According to r2SCAN+U, monoclinic Br₂Cl₄In₂U [C2/m, no. 12] has a local magnetic moment on U of 1.90 μ_B.
According to r2SCAN, orthorhombic AlFe₁₄Ge [Cmmm, no. 65] has a local magnetic moment on Al of -0.15 μ_B and a local magnetic moment on Ge of -0.11 μ_B.
At the r2SCAN level, tetragonal AuInTiZr [P4mm, no. 99] shows a local magnetic moment on Zr of -0.07 μ_B and a local magnetic moment on Ti of 0.77 μ_B.
According to r2SCAN+U+rVV10, (NH4)2TiF5 [Pnma] has a local magnetic moment on Ti of 0.69 μ_B.
At the r2SCAN+rVV10 level, rhombohedral Br₆HgNpTl₂ [R3, no. 146] shows a local magnetic moment on Np of 2.97 μ_B.
At the r2SCAN level, cubic Fe₅V₃ [Im3̄m, no. 229] shows a local magnetic moment on V of -1.34 μ_B.
At the r2SCAN+U level, trigonal Br₆KNpRb [P3̄1c, no. 163] shows a local magnetic moment on Np of 2.99 μ_B.
According to r2SCAN, tetragonal Cu₂MnNi [I4/mmm, no. 139] has a local magnetic moment on Mn of 3.72 μ_B, a local magnetic moment on Ni of 0.50 μ_B and a local magnetic moment on Cu of 0.08 μ_B.